DFT results

formula & symmetry & case & method & remark & result & measured \\
\hline
ordered Sb$_{2}$Se$_{2.25}$S$_{0.75}$ & P$\bar{1}$, triclinic & Pd-for-Sb substitution (Pd$_\text{Sb}$) & the study of a defect (r²SCAN+rVV10, against HSE06's band edges) & - & energy of formation of the defect with the Fermi energy at the gap centre, in the growth limit that favours it 0.68 eV & - \\
Mn$_{4}$RhS$_{8}$ & C2/m, monoclinic & start: HSE06 & DFT (HSE06) & - & bandgap of the HSE06 calculation used as input to G0W0 0.23 eV & - \\
Zn$_{3}$BeS$_{4}$ & I$\bar{4}$2m, tetragonal & - & r²SCAN & - & donor level depth E$_{C}$ − E$_{D}$ (hydrogenic model) 52.3 meV; hydrogenic donor radius 16.6 Å; static dielectric constant for point-charge screening 8.3 & - \\
Sr$_{3}$Zr$_{2}$O$_{7}$ (001) & I4/mmm, tetragonal & - & r²SCAN & - & surface energy γ 0.90 J m⁻² & - \\
Y3AlN2 & P63/mmc & (10-10) surface & r²SCAN+rVV10 & - & surface energy γ 1.26 J m⁻² & - \\
ScSb24As7S48 & Cm & - & r²SCAN+D4 & - & shear modulus G 16 GPa; Young's modulus E 39 GPa & - \\
Dy6WO12 & R-3 & - & r²SCAN+rVV10 & - & V/N 13.3 A^3/atom & - \\
CsBiHgTe3 & Cmcm & (010) surface & r²SCAN+rVV10 & may be polar & surface energy γ 0.54 J m⁻² & - \\
Ba3SbP & P21/c & start: r²SCAN & GW (G0W0@r²SCAN) & - & computed band gap E$_{g}$ 1.39 eV & - \\
CuSbTe (20$\bar{1}$) & C2/m, monoclinic & - & r²SCAN+rVV10 & - & workfunction 4.87 eV & - \\
Ir$_{3}$Se$_{8}$ & R$\bar{3}$, rhombohedral & - & RPBE & −2.99 eV on another face & DFT-RPBE adsorption energy of OH relative to that of OOH -3.225 eV & - \\
Zr$_{5}$As$_{2}$Te$_{4}$ & R$\bar{3}$m, rhombohedral & - & r²SCAN & - & E$_{f}$ -1.15 eV atom⁻¹ & - \\
Cu$_{7}$FeV$_{8}$O$_{32}$ & C2/m, monoclinic & - & HSE06+D3 & the magnetic order is undecided & net magnetization 0.10 μB/atom & - \\
zinc-blende GeSi & F-43m & Pd on Si's site & the study of a defect (r²SCAN, against HSE06's band edges) & - & energy of formation of the defect with the Fermi energy at the gap centre, in the growth limit that favours it 1.99 eV & - \\
PdPt$_{7}$ & Fm$\bar{3}$m, cubic & - & r²SCAN & - & net magnetization 0.00 μB/atom & - \\
Gd8Al7SiO24 & P-1 & - & r²SCAN & - & B$_{0}$ 202 GPa & - \\
KScO$_{2}$ & R$\bar{3}$m, rhombohedral & - & HSE06 & - & computed band gap E$_{g}$ 5.37 eV & - \\
KSn$_{2}$Se$_{4}$ & Cm, monoclinic & - & r²SCAN & - & ρ 4.18 g/cm³; signed distance to the hull of all other phases (positive above) -3 meV/atom; atomization energy per atom 3.20 eV atom⁻¹ & KSn2Se4 (monoclinic): density = 4.38 g/cm³ (single crystal, calculated from X-ray cell) \\
CaIrO$_{3}$ (130) & Cmcm, orthorhombic & - & RPBE & - & RPBE adsorption energy of O 1.01 eV; RPBE adsorption energy of Cl -0.84 eV; RPBE adsorption energy difference E$_{ads}$(O) − E$_{ads}$(Cl) 1.85 eV & - \\
zeta-CoZn$_{13}$ & - & - & RPBE & −1.10 eV and −1.63 eV on other faces & ΔE_CO* (RPBE) -0.10 eV & - \\
ordered In$_{1.5}$Ga$_{0.5}$O$_{3}$ & Ia$\bar{3}$, cubic & interstitial Cu atom (Cu$_\text{i}$) & a hydrogen-like model (on r²SCAN's band mass) & a hydrogen-like estimate & donor ionisation energy (E$_{C}$ − E$_{D}$) 0.02 eV & - \\
ZrNi$_{5}$B$_{2}$ (31$\bar{1}$) & C2/m, monoclinic & sites: 2 & RPA, on RPBE's structures & - & E$_{ads}$^RPA(CO) -2.11 eV & - \\
BiMg$_{2}$VO$_{6}$ & Cmcm, orthorhombic & - & r²SCAN & - & ρ 5.07 g/cm³; signed distance to the hull of all other phases (positive above) 6 meV/atom; atomization energy per atom 5.22 eV atom⁻¹ & density = 5.093 g/cm³ (single crystal, calculated from X-ray cell, single-crystal X-ray diffraction) \\
La$_{2}$Au & Pnma, orthorhombic & - & RPBE & −2.53 eV and −2.61 eV on other faces & RPBE adsorption energy of N -1.63 eV & - \\
NaMgP & P4/nmm & - & r²SCAN & - & B$_{0}$ 41 GPa & - \\
LaCo10Ga3 & Fmm2 & - & r²SCAN & - & E$_{f}$ -0.13 eV atom⁻¹ & - \\
YB & R$\bar{3}$m, rhombohedral & - & r²SCAN+D4 & - & V/N 17.1 A^3/atom & - \\
Sr$_{5}$Ta$_{4}$O$_{15}$ (10$\bar{1}$3) & P$\bar{3}$m1, trigonal & - & r²SCAN+rVV10 & - & surface energy γ 1.34 J m⁻² & - \\
FeRh6Al3 & P21/m & (10-2) surface & r²SCAN & - & surface energy γ 2.13 J m⁻² & - \\
MgBe$_{2}$Te$_{3}$ & Cc, monoclinic & - & r²SCAN+rVV10 & - & ρ 4.57 g/cm³; signed distance to the hull of all other phases (positive above) 45 meV/atom; atomization energy per atom 3.46 eV atom⁻¹ & - \\
Ba2Cu2O3 & C2/m & - & r²SCAN & - & V/N 21.1 A^3/atom & - \\
Ag$_{16}$Cu$_{8}$OsO$_{4}$(PO$_{4}$)$_{7}$ & P1, triclinic & - & r²SCAN & - & E$_{f}$ -1.15 eV atom⁻¹ & - \\